Calculated properties

formula & case & theory & remark & (+/-) CTL below the CBM [eV] \\
\hline
nitrogen substituting for oxygen in amorphous InGaZnO$_{4}$ & oxygen position formerly bound to gallium (1.86 Å), zinc (1.97 Å) and indium (2.21 Å) & HSE06 (relaxed in HSE06) & a learned potential made the glass; not checked against measurements, and a related check on crystals missed; the RPA puts such levels lower in energy; one site in one model & 0.73 \\